At the derived from the RPA on formation and cohesion (on r2SCAN's orbitals) level, Ca₅La (P6̄m2) shows a compound formation energy per calcium atom in the random phase approximation of 0.04 eV.

At the derived from the RPA on formation and cohesion (on r2SCAN's orbitals) level, CaIn (Pm3̄m) shows a compound formation energy per calcium atom in the random phase approximation of -0.88 eV.

According to derived from the RPA on formation and cohesion (on r2SCAN's orbitals), Ca₅Al₂ (R3̄m) has a compound formation energy per calcium atom in the random phase approximation of -0.21 eV.